Calculated properties

When vacancy-mediated migration of Ti in cubic Al₃Sc (scandium trialuminide) [Pm3̄m, No. 221] (Al-site substitutional–vacancy pair, vacancy also on the Al site) is calculated with r2SCAN, the Bader charge of Ti in the lowest-energy configuration is 0.70 e, the magnetic moment of the titanium atom in the minimum-energy configuration is 1.26 Bohr magnetons, the relaxation volume in the lowest-energy state is 5.1 Å^3, the minimum Ti-Al distance in the ground state is 2.84 angstrom and the minimum Ti-Sc distance in the ground state is 2.90 angstrom.
When gaseous CCl2Br2 (name: dibromodichloromethane) is calculated with CCSD(T)//ωB97X-D3(BJ) (remark: not checked against measurements), the EA_v is 0.31 eV and the AEA is 1.42 eV.
When anatase-type TiO₂ with Zr occupying 1 of the Ti sites in 8 formula units ((001) film at +2% biaxial strain, space group P2, the ideal anatase cell's axes a ≤ b) is calculated with LDA (remark: the same calculation in r2SCAN+rVV10 missed its lab check; the cell is polar, so this may be a frozen ferroelectric's response; r2SCAN+rVV10 missed a lab check of how strain shifts anatase's soft mode), the soft phonon frequency for polarization along a is 111 cm^-1, the frequency of the soft mode polarized along b is 111 cm^-1, the ω_soft (E ∥ c) is 111 cm^-1, the relative contribution of the soft mode to the lattice dielectric constant along a is 0.13, the soft-mode share of the b-axis lattice permittivity is 0.13 and the Δε_soft/ε_ion along c is 0.11.
We ran r2SCAN on HfO₂ with the monoclinic P21/c structure and 6.25% cationic substitution by Si (epitaxial constraint: polar phase (001), biaxial strain 0%, orientation of lowest energy for this phase, 1 SQS, Hf₃₀Si₂O₆₄) (remark: not checked against measurements) and found that its energy referenced to the polar Pca21 film is -36.5 meV per formula unit.